We ran DFT-PBEsol on TiNbP2(100) surface (space group Imm2, no. 44) (5.0 Å thick) (remark: doubtful: it includes the strain energy of another functional's geometry) and found that its surface energy is 2.5 J/m2. When Co4Cu(001) surface (space group Immm, no. 71) (12.2 Å thick) is calculated with MEAM (force field), the surface energy is 2.0 J/m2. We ran DFT-PBEsol on SrPbHf2O6(100) surface (space group I-42m, no. 121) (8.6 Å thick) and found that its surface energy is 1.3 J/m2. When Ba2Li2CS(11-20) surface (space group P-6m2, no. 187) (4.1 Å thick) is calculated with DFT (r2SCAN), the surface energy is 0.4 J/m2. We ran DFT (LDA) on the (110) face of orthorhombic tridymite (silicon(IV) oxide) (space group C2221, no. 20) (13.1 Å thick) (remark: doubtful: it includes the strain energy of another functional's geometry) and found that its surface energy is 2.0 J/m2. As measured, SiO2 (phase not stated) has a mean surface energy of 0.287 J/m². We ran DFT-PBEsol on YSc5N6(100) surface (space group C2/m, no. 12) (14.6 Å thick) (remark: doubtful: it includes the strain energy of another functional's geometry) and found that its surface energy is 2.9 J/m2. We ran LAK on the (10-10) surface of Pb6S5Se (space group P-3m1) (11.1 Å film) (remark: doubtful: it includes the strain energy of another functional's geometry) and found that its surface energy is 0.4 J/m2. When hexagonal close-packed zinc metal(0001) surface (10.2 Å thick) is calculated with CHGNet 0.3.0 (machine-learned potential), the surface energy is 0.3 J/m2. Experimentally, it has a surface energy of 0.4 J/m² (single crystal, (0001) face, 298 K, approximate value, cleavage).